Computed values

cubic Ti7Nb (space group Im-3m) | PW91 | N(E) within ~0.2 eV of E_F: 2.160 states/eV per atom
trigonal ScInAl2O6 (space group P-3m1), at 9 gigapascals | DFT-HSE06 | computed bandgap: 4.9 eV
hexagonal YScO3 (space group P63/mmc), uniaxial strain ε = +1.6% along [1-100] | DFT-PBEsol | computed bandgap: 3.2 eV; vs measured: YScO3 (phase not stated): band gap 5.8 eV (film, co-sputtered on Ge)
tetragonal Al2NP (space group P-4m2), same cell size and shape as Ga2NP | DFT-PBE | B_0: 96 GPa
monoclinic Na3AlP2 (space group C2/c), -4.5% biaxial strain in (001), no Poisson relaxation | DFT-r2SCAN (remark: doubtful) | energy difference ΔE with respect to the unstrained lattice: 21.83 meV atom⁻¹
NdMnO3 (space group Pm-3m) | r2SCAN+rVV10 (remark: not the ground state) | magnetization M: 1.4 μB per atom
wurtzite ZnSe, -1% equibiaxial strain in (0001) | HSE06@PBE | computed lowest direct bandgap: 2.174 eV; vs measured: unstrained ZnSe (wurtzite, P63mc): band gap 2.8 eV (300 K, direct)
hexagonal MoSeTe (space group P-6m2), +3.6% biaxial strain in (0001), no Poisson relaxation | rev-vdW-DF2 | computed bandgap: 0.1 eV